1. silane (space group I-43m, cubic): AFQMC crystal binding energy relative to isolated atoms 2.854 eV/atom
2. B27 titanium monosilicide, +2.25% [001]/[010] shear strain: DFT-r2SCAN average distance from each atom to its closest neighbor 2.465 angstrom, distance from titanium to the closest atom in its first coordination shell 2.558 angstrom, longest Ti bond length in the first coordination shell 2.753 angstrom
3. AuCuZn2 (space group Pmmn), -0.8% biaxial strain in the (001) plane: vdW-DF3-opt1 D(E) averaged from about 0.2 eV below to about 0.2 eV above EF 0.291 states/eV per atom
4. Pb3HfTiMnO9 (space group P3m1): DFT (LDA) maximum local spin moment 2.570 μB